First-principles data

formula; case; method; remark; result
gas-phase reaction SiCl3(CH2CH2CH3) + Si(OH)(NH2)3 → Si(NH2)3(OSiCl2(CH2CH2CH3)) + HCl; "second reactant: a molecular model of a silanol on nitride; surface modeled: silicon nitride"; ωB97X-D3(BJ); -; "reacting Si-Cl bond length in reactant 1 2.04 Å; BO_Mayer(Si–Cl) of the reacting bond in reactant 1 1.20; Hirshfeld partial charge on the Si atom of the first reactant 0.36 e; reacting H-O bond distance in reactant 2 0.96 Å; Mayer bond order of the reacting H-O bond in the second reactant 0.94"
1,2,4-triazole adsorbed on amorphous HfO2 with 6.7 OH per nm²; adsorbed without dissociation, 0.84/nm²; HSE06-D3//r2SCAN+rVV10; "not checked against measurements; one small patch, and a learned potential made the glass"; ΔE_ads (negative means binding) -1.51 eV
isolated indium adatom on an unsupported 2H-MoSe2 monolayer; -; r2SCAN+rVV10; -; q at EF = E_VBM + Eg/2 1 e
TiN (100), bare; "reaction Ru(C6H6)(chd) → Ru(chd)* + C6H6* (Ru(C6H6)(chd) = (benzene)(1,3-cyclohexadiene)ruthenium) at a full inhibitor layer of aniline (bound by aniline → C6H6N* + ½ H2; 4.5 per nm²), less one molecule per cell,, 1.78 nm² surface unit cell, gas-phase pressure of 10 Pa"; transition-state theory on rev-vdW-DF2//r2SCAN+rVV10; "not checked against measurements; from a constrained structure, not a true saddle; its electronic state is in doubt; with estimated vibrations"; decadic logarithm of the rate coefficient in s⁻¹ for reaction out of the adsorbed state at 250 °C -18.3
reaction MoOBr2(g) + e⁻ → MoBr2⁺(g) + O(g) + 2e⁻; -; PBE0-D3(BJ)//ωB97X-D3(BJ); not checked against measurements; thermochemical reaction threshold ΔE(0 K) 14.84 eV
Ta-substituted InGaZnO4 (R3m, 25% of the Ga sublattice, 3.1×10²¹ cm⁻³); crystalline, Ga and Zn in distinct layers, ordered neutral dopants, lattice constants fixed at pristine r2SCAN values, SOC neglected; TASK on r2SCAN geometries; not checked against measurements; "EF − EC (rigid-band approximation, undoped host at the same electron concentration) 1.899 eV; rigid-band DOS at EF of the host at the same n-type carrier concentration 3.3e+21 per eV per cm³"
the product complex of the gas-phase reaction Zr(N(CH3)2)4 + HOSiH2OSiH2OH → Zr(OSiH2OSiH2OH)(N(CH3)2)3 + HN(CH3)2; "singlet; second reactant: a molecular model of a pair of neighbouring silanols; surface modeled: silica"; ωB97X-D3(BJ); -; "entropy relative to the separated reactants at 298 K and 1 bar -220.1 J/(mol K); net charge of the first reactant fragment from Hirshfeld population analysis 0.32 e"
gaseous GaCl3(C2H4); name: trichloro(ethylene)gallium; binary-encounter-Bethe (BEB) theory on Hartree-Fock orbitals with an ωB97M-V threshold; not checked against measurements; "total ionisation cross section σ_ion for 100 eV electrons 15.8 Å²; total ionisation cross section σ_ion for 200 eV electrons 12.6 Å²; total ionisation cross section σ_ion for 500 eV electrons 7.49 Å²; total ionisation cross section σ_ion for 1000 eV electrons 4.60 Å²"